Computed values

We ran DFT-r2SCAN on rhombohedral Hf2Mn3Ni in R-3m and found that its strain at the best simple match to Ni(111) that keeps its symmetry is 4.8 %.